{"formula": "tetragonal Cu₃SnS₄ (copper tin sulfide)", "sg": "I4̄2m", "xc": "r2SCAN", "average interband contribution to Im(ε) in the 800–2500 nm range": 3.9}
{"formula": "cubic intermetallic Rh₂ZnIn", "sg": "Fm3̄m", "xc": "r2SCAN", "CIELAB lightness L*": 78, "CIE a*": -2, "CIE 1976 b* coordinate": 3, "chroma in the CIE L*a*b* colour space": 4}
{"formula": "triclinic intermetallic Pd₂Au₁₃", "sg": "P1̄", "xc": "r2SCAN", "free-carrier plasma frequency [eV]": 7.00, "r.m.s. Fermi speed [×10⁵ m/s]": 10.5, "resistivity–mean free path product (ρλ) [×10⁻¹⁶ Ω m²]": 11.1, "min. plasma freq. [eV]": 6.47, "maximum Drude plasma frequency [eV]": 7.47, "resistivity–mean free path product along the best axis [×10⁻¹⁶ Ω m²]": 10.1}
{"formula": "UOsB4", "sg": "Cmmm", "xc": "r2SCAN", "DOS at EF with SOC [per eV per atom]": 0.49}
{"formula": "hexagonal IrNb₃S₆ (iridium niobium sulfide)", "sg": "P6₃22", "xc": "r2SCAN", "free-carrier plasma energy without interband screening [eV]": 1.61, "minimum unscreened ħω_p over polarizations [eV]": 1.45, "lowest plasmon frequency [eV]": 22.26, "solar energy absorption of an opaque layer [%]": 59, "VLT (10 nm film) [%]": 33, "width of the hyperbolic region [eV]": 0.00}
{"formula": "tetragonal Tl₅LaCl₈ (thallium lanthanum chloride)", "sg": "I4̄", "xc": "r2SCAN+SOC", "SOC-induced valence-band spin splitting [meV]": 14, "spin-orbit-induced spin splitting in the conduction band [meV]": 56, "k-linear conduction-band spin-splitting coefficient [eV Å]": 0.40}
{"formula": "hexagonal intermetallic Ti₃NbAl₃", "sg": "P6₃/m", "xc": "r2SCAN", "absorption cross section per unit volume of a small sphere in water from 400 to 700 nm [μm²/μm³]": 11, "absorption cross section per unit volume of a small sphere in water from 700 to 1350 nm [μm²/μm³]": 3.7}
{"formula": "monoclinic intermetallic Cu₂Ag₂Au₅", "sg": "C2/m", "xc": "r2SCAN", "free-carrier plasma energy without interband screening [eV]": 7.51, "minimum unscreened ħω_p over polarizations [eV]": 7.12, "plasmonic quality factor −ε1/ε2 at 633 nm": 1.6, "solar energy absorption of an opaque layer [%]": 22, "VLT (10 nm film) [%]": 43, "width of the hyperbolic region [eV]": 0.00}
{"formula": "C15H11F2NO", "sg": "P-1", "xc": "r2SCAN+rVV10", "dNN(H–N) [angstrom]": 1.02, "dNN(C–H) [angstrom]": 1.08, "dNN(C–O) [angstrom]": 1.23, "dNN(C–F) [angstrom]": 1.34, "dNN(C–N) [angstrom]": 1.37, "closest C–C contact distance [angstrom]": 1.38}
{"formula": "orthorhombic Eu₂AuGe₃ (europium gold germanide)", "sg": "Fmmm", "xc": "r2SCAN", "free-carrier plasma energy without interband screening [eV]": 1.99, "minimum unscreened ħω_p over polarizations [eV]": 1.47, "lowest plasmon frequency [eV]": 13.25, "solar energy absorption of an opaque layer [%]": 53, "VLT (10 nm film) [%]": 24, "width of the hyperbolic region [eV]": 0.00}
{"formula": "triclinic C₁₁H₁₁CdNO₅", "sg": "P1̄", "xc": "r2SCAN+rVV10", "Vzz(N) [×10²¹ V/m²]": -7.09, "asymmetry parameter η of the N EFG tensor": 0.11, "modulus of the nitrogen nuclear quadrupole coupling e²Qq/h [MHz]": 3.50, "highest N NQR frequency [MHz]": 2.72, "Vzz(Cd) [×10²¹ V/m²]": -5.34, "asymmetry parameter η of the Cd EFG tensor": 0.90}
{"formula": "tetragonal intermetallic ZrTi₂Co₃", "sg": "P4/mmm", "xc": "r2SCAN", "absorption cross section per unit volume of a small sphere in water from 400 to 700 nm [μm²/μm³]": 8.9, "absorption cross section per unit volume of a small sphere in water from 700 to 1350 nm [μm²/μm³]": 6.3}